GGA-PBEsol predicts that the Mo6Nb3W (010) surface (space group P21/m, no. 11) (t_film = 4.5 Å) has a γ_surf of 3.0 J/m2. HISS predicts that the neutral Zr_Ti defect in AlScTiZr (space group P4/nmm, no. 129) (32 atoms per supercell) has a mean density of states in a window of roughly ±0.4 eV centred on EF of 0.690 states/eV per atom. HSE gives the AsBaPt2 (110) surface (space group I-42d, no. 122) (t_film = 5.5 Å) a work function φ of 3.9 eV. TASK gives Si substituting for P (4-fold site) in RbZn4P3 (space group R-3m) (1 in 12) (remark: doubtful: the moment doesn't fit the electron count, so bands are partly filled on this k-mesh) a computed widest band gap in the vicinity of the Fermi level of 0.617 eV and a computed electronic gap between occupied and empty levels of 0.000 eV. mBEEF gives the Al4CoRu3 (100) surface (space group I4/mmm, no. 139) (t_film = 10.4 Å) (remark: doubtful: it includes the strain energy of another functional's geometry) a γ_surf of 2.5 J/m2. HISS+SOC predicts that a sheet of Hf2S3Te (space group Pm) (2 layers) (remark: doubtful: this k-mesh is coarse for a metal) has an ionisation energy of 5.5 eV. EAM (force field) gives Fe6Ni4PdPt3 (space group P1, no. 1) a transverse sound velocity vt of the polycrystalline aggregate of 1.871 km/s and a Debye temperature from elastic wave velocities of 275.3 K. HISS gives the (100) surface of Pb3Sn2SeTe4 (space group I4/mmm) (4.5 Å film) a computed band gap Eg of 1.7 eV. GGA-PBEsol gives a neutral P vacancy (next to 3 Al and 1 In) in InAl5P6 (space group C222) (24-atom cell, from the pure elements) an E_form of 3.5 eV. r²SCAN predicts that PdTi2Zn (space group I4/mmm, no. 139) has a lattice parameter a of 3.898 Å and a cell length c of 8.042 Å. DFT-LDA predicts that the Pd_Rh defect in Ir5Rh (space group Amm2, no. 38) (substituted fraction x = 1/6) (remark: doubtful: it includes the strain energy of another functional's geometry) has a substitution energy E_sub of 0.4 eV. r2SCAN+rVV10 predicts that the Cl_O defect (next to 1 Hf and 2 Nb) in HfNb2O8V (space group Cmmm, no. 65) (substituted fraction x = 1/16) has a mean density of states in a window of roughly ±0.4 eV centred on EF of 0.174 states/eV per atom, a DOS spin polarization near EF of 94.39 %, a net spin magnetic moment per cell of 5 μB and a maximum spin magnetic moment on a single atom of 1.904 μB. r²SCAN gives the Ga2Zr (010) surface (space group Cmmm, no. 65) (t_film = 12.8 Å) a γ_surf of 1.3 J/m2. HSE gives the CuFSSr (100) surface (space group P4/nmm, no. 129) (t_film = 5.8 Å) a γ_surf of 0.7 J/m2. r2SCAN+SOC gives the Sb_S defect (next to 3 Sn) in S4Se4Sn3Zr (space group C2/m, no. 12) (substituted fraction x = 1/8) (remark: doubtful: it includes the strain energy of another functional's geometry) a substitution energy E_sub of 1.1 eV. Stillinger-Weber (force field) gives Cd4S3Se2Zn (space group C2, no. 5) a Voigt–Reuss–Hill shear modulus of 37.05 GPa, an E_VRH of 92.75 GPa, a Γ-point frequency of the computational cell's topmost phonon branch of 420.3 cm-1, an E_mix (ref. ZnCd4Se5 and ZnCd4S5, both I-4) of 4.416 meV atom⁻¹, a VRH Poisson's ratio of 0.252 and a polycrystalline longitudinal sound velocity of 4.668 km/s.